Computed values

the gas-phase dissociative ionization e⁻ + Hf(MeCp)(NMe2) → Hf(MeCp) + NMe2⁺ + 2 e⁻ | PBE0-D3(BJ)//ωB97X-D3(BJ) (remark: not checked against measurements; a ground state's spin is unsure; the ion is taken intact, though it has a lower isomer) | thermochemical onset at 0 K: 12.45 eV
Cl-transfer step from adsorbed Al(CH3)Cl to the W(110) surface, Al(CH3)Cl* → Al(CH3)* + Cl* | harmonic transition-state theory on RPBE//rev-vdW-DF2 | log10 of the site-normalized backward rate constant in s⁻¹ at unit coverages, 300 °C: 8.8
a-WO3 with 4.1 OH/nm² (W native oxide model), tetrakis(dimethylamido)hafnium adsorbed on a full inhibitor layer of acetic acid (bound by AcOH + OH* → C2H3O2* + H2O; 3.4 per nm²), 1.46 nm² cell, gas at 10 Pa | transition-state theory on r2SCAN+rVV10 (remark: not checked against measurements; may be too low, as electrons probably enter the slab's coarsely sampled conduction band; one patch of a glass that a learned potential made; with estimated vibrations) | lg θ_eq for molecular adsorption at 250 °C, with no reactions considered: -5.3
Ga vacancy near the interface of Al2O3 on GaN(0001), 4.2 Å into the GaN from interface 2, the N face, (000-1), of GaN against Al2O3, at a site bonded to 4 N | HISS (remark: one site in one model; the same calculation in HSE06 missed its lab check) | (0/-1) charge transition level above the VBM of GaN: 1.82 eV | (-1/-2) charge transition level above the VBM of GaN: 2.24 eV | (-2/-3) charge transition level above the VBM of GaN: 2.63 eV
pristine (100) surface of TiN, reaction [C6H6N]* + Ru(EtCp)2 → EtCp* + [C6H6N]Ru(EtCp)* (Ru(EtCp)2 = bis(ethylcyclopentadienyl)ruthenium) at a full inhibitor layer of aniline (bound by aniline → C6H6N* + ½ H2; 4.5 per nm²), less one molecule per cell,, 1.78 nm² cell | rev-vdW-DF2//r2SCAN+rVV10 (remark: not checked against measurements; a lower path may exist; from a constrained structure, not a true saddle; its electronic state is in doubt) | activation energy E_a referenced to the adsorbed state: 5.22 eV
gas-phase reaction PCl2(NHMe) → PCl2 + NHMe | CCSD(T)//PBE0-D3(BJ) (remark: not checked against measurements) | bond dissociation energy at 298 K (as an enthalpy): 323.2 kJ mol⁻¹
the reaction CH3C(C)C(C)CH3* + O* → CH3C(C)C(C)CH2* + OH* on Ru(0001) | r2SCAN+rVV10//rev-vdW-DF2 (remark: not checked against measurements) | energy change of the surface reaction, each species adsorbed on its own: 0.61 eV
amorphous form of InGaZnO4, Zn atom (neighbours O at 1.91, 1.97, 2.02 and 2.15 Å; nearest metal Ga at 2.80 Å; 4.22 Å from the defect) at an O vacancy holding one H (charge 0; as H on metal; the missing O was bonded to 2 Ga and 1 Zn; nearest metals Ga at 1.9 Å, Zn at 2.5 Å, Ga at 2.9 Å, Ga at 3.0 Å and In at 3.6 Å) | r2SCAN meta-GGA (remark: not checked against measurements; a learned potential made the glass; the isotropic part lacks core polarization; this form is never the stable one in HSE06) | contact hyperfine coupling to the Zn-67 nucleus: 17.4 MHz | smallest-magnitude ⁶⁷Zn A-tensor principal component: 9.5 MHz | ⁶⁷Zn hyperfine tensor eigenvalue of second-largest magnitude: 16.8 MHz | ⁶⁷Zn HFC tensor principal value of greatest magnitude: 25.8 MHz
the aqueous cleavage of the Si-N bond of Si(OSi(OH)3)(OH)2-NHSiH3 (a cluster model of nitride with silica on it) by F⁻, 3 further explicit waters, etchant at 1 mol/L, associative path | LC-ωPBE-D3(BJ)/SMD//B3LYP-D4 (remark: this method missed its lab check; the change with temperature is unreliable; ωB97M-V's Si-N barriers are far below those from measured etch rates) | log10 of the pseudo-first-order Eyring rate constant per bond in s⁻¹ at 80 °C and 1 mol/L etchant: 1.7
organosilica glass (SiCOH) with Si:CH3 = 3:2 (model composition Si27C18O45H54), reaction Si-CH3 + NH3 → Si-NH2 + CH4 of one molecule with one Si-CH3 bond, at one 1.83 Å bond picked for a low transition state, with the attacked Si bonded to 3 O and 1 C, and the leaving C to 3 H and 1 Si at angles of 110°, 110° and 113° to the bond, in the product | r2SCAN+rVV10 (remark: the glass is a bond-switching model) | r(Si_attacked–N_molecule): 1.70 angstrom
one adsorbed Rh atom at a B-type step (triangular microfacet) of Rh(111) with an alternating Rh–Mn step edge | GGA-PBEsol (remark: the same calculation in r2SCAN+rVV10 missed its lab check on barriers; the adatom is metastable, as it's lower once it enters or rearranges the surface; the added element's arrangement is assumed) | E_a for hopping on the upper terrace: 0.194 eV | activation energy for adatom hopping along the foot of the step: 0.518 eV | E_a for step descent by hopping (initial state at the upper step edge): 0.739 eV | Ehrlich–Schwöbel barrier via hopping (saddle-point energy at the step minus that on the terrace): 0.332 eV | activation energy for step descent via the exchange mechanism, starting at the upper edge: 0.048 eV | Ehrlich-Schwoebel (ES) barrier, exchange mechanism, as descent saddle minus terrace saddle: -0.359 eV
H interstitial in an amorphous Ga-Zn mixed oxide (Ga:Zn = 1:5 by moles of metal) | DD-PBE0 (remark: a learned potential made the glass; leaves out levels buried in the valence band) | standard deviation over sites of the occupied Kohn-Sham level of H, charge -1: 0.22 eV